Simulation summary

Crystal, System, Theory, Remark, Solution energy relative to bulk In [eV], E_sol (ref. free In atom) [eV]
added In atom in a-CaMgSi₂O₆, "charge state 0, averaged over the lowest-energy site in each cell", r2SCAN+rVV10 on r2SCAN geometries, not checked against measurements; a learned potential made the glass, 2.35, -0.30